First-principles data

According to DFT-LDA, Sr2TiSnO6 in I4/m (remark: doubtful: the cell and its end members may not have kept one structure) has an energy relative to the composition-weighted average of SrTiO3 and SrSnO3 in their I4/mcm forms of 4.600 meV atom⁻¹.